DFT results

Calculations on gaseous ZnMe(CH2Ph) (name: (benzyl)(methyl)zinc) with PBE0-D3(BJ)//ωB97X-D3(BJ) (remark: not checked against measurements; the ion is at best metastable) yield an AEA of -0.11 eV and a vertical detachment energy of the anion of 0.56 eV.